Computed values

MnNbO3 (R-3c); GGA-PBEsol; reflectivity at 589 nm: 21.05 %; n at 589 nm: 2.256; k (589 nm): 0.911; n at 193 nm: 2.009; k (193 nm): 1.301
Cu<sub>5</sub>Ni<sub>2</sub>Ru (C2/m); GGA-PBEsol; reflectivity at 589 nm: 66.20 %; n at 589 nm: 2.613; k (589 nm): 4.228; n at 193 nm: 1.268; k (193 nm): 1.944
Hf2Ir2Co2InSn (P-4m2); r²SCAN; reflectivity at 589 nm: 43.48 %; n at 589 nm: 4.530; k (589 nm): 1.214; n at 193 nm: 1.764; k (193 nm): 2.459
germanium selenide (GeSe) (I4/mmm); DFT-LDA; reflectivity at 589 nm: 67.68 %; n at 589 nm: 3.971; k (589 nm): 4.944; n at 193 nm: 1.270; k (193 nm): 1.153; vs observed: GeSe (Pnma): refractive index 4.25 (at 589 nm)
Rb<sub>2</sub>N<sub>2</sub>F (C2/m); GGA-PBEsol; reflectivity at 589 nm: 0.546 %; n at 589 nm: 1.140; k (589 nm): 0.074; n at 193 nm: 1.674; k (193 nm): 0.056
InB<sub>3</sub>NP<sub>3</sub> (Pm), pressurized to 12 GPa; r²SCAN; reflectivity at 589 nm: 44.38 %; n at 193 nm: 2.122; k (193 nm): 2.269
Zr4NiGe (P4/mcc), at 6 GPa; GGA-PBEsol; reflectivity at 589 nm: 58.22 %; n at 589 nm: 2.836; k (589 nm): 3.527; n at 193 nm: 1.557; k (193 nm): 2.376
CZTS (Cu<sub>2</sub>ZnSnS<sub>4</sub>) (Ama2); r²SCAN; reflectivity at 589 nm: 22.62 %; n at 589 nm: 2.646; k (589 nm): 0.620; n at 193 nm: 2.476; k (193 nm): 1.690; vs observed: Cu2ZnSnS4 (I-4): refractive index 2.694 (at 1549.8 nm, 300 K, spectroscopic ellipsometry)
Lu<sub>2</sub>Mg<sub>2</sub>O<sub>5</sub> (P6<sub>3</sub>/mmc); HSE06+BSE; reflectivity at 589 nm: 9.575 %; n at 589 nm: 1.896
Pd<sub>2</sub>IrTi<sub>3</sub>Ge<sub>2</sub>Si (Amm2); MS-B86bl; reflectivity at 589 nm: 48.44 %; n at 589 nm: 3.510; k (589 nm): 2.625; n at 193 nm: 1.742; k (193 nm): 2.109
Cd3SnS3Te (Amm2); r²SCAN; reflectivity at 589 nm: 34.85 %; n at 589 nm: 3.140; k (589 nm): 1.462; n at 193 nm: 1.410; k (193 nm): 1.701
PbGe2Si5 (Pmm2), at 8 GPa; GGA-PBEsol; reflectivity at 589 nm: 45.82 %; n at 193 nm: 0.820; k (193 nm): 2.717
B11 TiAu (P4/nmm); WC; reflectivity at 589 nm: 58.02 %; n at 589 nm: 3.324; k (589 nm): 3.603; n at 193 nm: 1.357; k (193 nm): 2.233
Tl<sub>3</sub>SeO<sub>3</sub>F<sub>3</sub> (R3m); GGA-PBEsol; reflectivity at 589 nm: 26.38 %; n at 193 nm: 2.187; k (193 nm): 1.110
MnIn<sub>3</sub>Mg<sub>2</sub>S<sub>8</sub> (R-3m); r²SCAN; reflectivity at 589 nm: 16.70 %; n at 589 nm: 2.350; k (589 nm): 0.249; n at 193 nm: 2.322; k (193 nm): 1.835
Al<sub>2</sub>NiCo (I4/mmm); r²SCAN; reflectivity at 589 nm: 42.06 %; n at 589 nm: 2.212; k (589 nm): 2.226; n at 193 nm: 2.296; k (193 nm): 2.307